First-principles data

Within HSE, C5 Hf1 Si2 W2 (No. 160) (remark: doubtful: the average over energy may be far from the value at the Fermi level itself, and can even change the other way) is found to have a D(E) averaged from about 0.2 eV below to about 0.2 eV above EF of 0.245 states/eV per atom. Within HSE, Ga1 Ir1 Rh1 Zn1 (No. 216) is found to have a D(E) averaged from about 0.2 eV below to about 0.2 eV above EF of 0.192 states/eV per atom, a Fermi velocity averaged over the Fermi surface of 11.68 10⁵ m/s, a Voigt–Reuss–Hill shear modulus of 107.6 GPa, a Hill-averaged Young's modulus of 278.4 GPa, a C11 of 351.0 GPa and a C12 of 161.3 GPa. Within r²SCAN, Hf4NiAl (I422) is found to have a D(E) averaged from about 0.2 eV below to about 0.2 eV above EF of 1.060 states/eV per atom, a direction-averaged ωp of 2.347 eV, an unscreened plasma energy in the basal plane of 1.982 eV, a ħω_p,c of 2.945 eV, a (ρλ)_avg over directions of 17.93 10⁻¹⁶ Ω m² and a basal-plane resistivity scaling figure of merit (ρ0λ) of 21.75 10⁻¹⁶ Ω m². C4 Ta1 V3 (No. 221) was studied in r2SCAN-L, where its D(E) averaged from about 0.2 eV below to about 0.2 eV above EF equals 0.572 states/eV per atom. Ca2 Cu2 Ge1 Si1 (No. 187) (in the unit cell of Ca2Zn2SiGe) was studied in MS0, where its D(E) averaged from about 0.2 eV below to about 0.2 eV above EF equals 0.798 states/eV per atom. Within LDA, Hf1 Sb1 Ti2 (No. 123) (in the unit cell of Ti2NbSb) is found to have a D(E) averaged from about 0.2 eV below to about 0.2 eV above EF of 1.019 states/eV per atom and a Fermi velocity averaged over the Fermi surface of 2.501 10⁵ m/s. Within GGA-PBEsol, Mn2 O6 Pb1 (No. 162) (remark: not the ground state) is found to have a D(E) averaged from about 0.2 eV below to about 0.2 eV above EF of 0.420 states/eV per atom, a spin polarization P close to the Fermi level of 59.69 %, a Voigt–Reuss–Hill shear modulus of 71.04 GPa, a Hill-averaged Young's modulus of 175.6 GPa, a C11 of 285.8 GPa and a C12 of 103.1 GPa. Sr2Fe2OS2Cl2 (I4/mmm) (+1% uniaxial strain along [001]) was studied in optB86b-vdW, where its D(E) averaged from about 0.2 eV below to about 0.2 eV above EF equals 0.402 states/eV per atom, its spin polarization P close to the Fermi level equals -77.08 % and its largest on-site spin moment equals 3.463 μB. Within r2SCAN+SOC, Hf4 In1 N2 Sn1 (No. 187) is found to have a D(E) averaged from about 0.2 eV below to about 0.2 eV above EF of 0.370 states/eV per atom. AgCu (Pm-3m) (on the lattice of PdCu) was studied in vdW-DF-cx, where its D(E) averaged from about 0.2 eV below to about 0.2 eV above EF equals 0.281 states/eV per atom. Al1 Ga3 N1 Sb3 (No. 25) was studied in GGA-PBEsol, where its D(E) averaged from about 0.2 eV below to about 0.2 eV above EF equals 0.214 states/eV per atom. In4 Pt3 (No. 166) (in the unit cell of Rh3In4) was studied in rev-vdW-DF2, where its D(E) averaged from about 0.2 eV below to about 0.2 eV above EF equals 0.359 states/eV per atom. Mo3 Pt1 Rh2 (No. 187) (in the unit cell of Mo3Rh2Ni) was studied in GGA-PBEsol, where its D(E) averaged from about 0.2 eV below to about 0.2 eV above EF equals 0.796 states/eV per atom. Within HISS, O1 Ti6 (No. 162) (uniaxial strain ∥ [11-20]: +2%) is found to have a D(E) averaged from about 0.2 eV below to about 0.2 eV above EF of 0.445 states/eV per atom, an E_strain of 4.088 meV atom⁻¹ and a stress along the uniaxial loading direction (positive for tension) of 4.309 GPa. Within GGA-PBEsol, Al1 Au1 Ca1 Li1 (No. 36) (in the unit cell of CaMgAuAl) is found to have a D(E) averaged from about 0.2 eV below to about 0.2 eV above EF of 0.478 states/eV per atom. Within optB88-vdW, C5 Mo2 Si3 (No. 160) (uniaxial strain ∥ [0001]: -1.5%) is found to have a D(E) averaged from about 0.2 eV below to about 0.2 eV above EF of 0.334 states/eV per atom. As1 Ge2 P1 Ru4 Sr2 (No. 38) was studied in MGGAC (remark: doubtful), where its D(E) averaged from about 0.2 eV below to about 0.2 eV above EF equals 0.433 states/eV per atom. As1 Cu1 Se1 (No. 164) was studied in WC, where its D(E) averaged from about 0.2 eV below to about 0.2 eV above EF equals 0.306 states/eV per atom. Ag1 Ge1 S2 Se1 (No. 12) ((001) biaxial strain, ε∥ = +3%, ε⊥ = 0) was studied in LDA, where its D(E) averaged from about 0.2 eV below to about 0.2 eV above EF equals 0.622 states/eV per atom. Ir1 Mo1 (No. 123) was studied in r2SCAN+rVV10, where its D(E) averaged from about 0.2 eV below to about 0.2 eV above EF equals 0.465 states/eV per atom and its Fermi velocity averaged over the Fermi surface equals 7.869 10⁵ m/s. Al2B (P-3m1) was studied in rVV10, where its D(E) averaged from about 0.2 eV below to about 0.2 eV above EF equals 0.425 states/eV per atom and its Fermi velocity averaged over the Fermi surface equals 8.723 10⁵ m/s. Ir3 Ti5 (No. 123) was studied in r²SCAN, where its D(E) averaged from about 0.2 eV below to about 0.2 eV above EF equals 0.590 states/eV per atom. Cu3 Ge1 S4 (No. 121) (in the unit cell of Ag3GeS4) was studied in SOGGA, where its D(E) averaged from about 0.2 eV below to about 0.2 eV above EF equals 0.733 states/eV per atom. La1 Ni2 Sc1 Sn2 (No. 164) (+2.25% [11-20]/[0001] shear strain) was studied in LDA, where its D(E) averaged from about 0.2 eV below to about 0.2 eV above EF equals 0.502 states/eV per atom, its E_strain equals 1.609 meV atom⁻¹ and its σ_shear equals 1.155 GPa.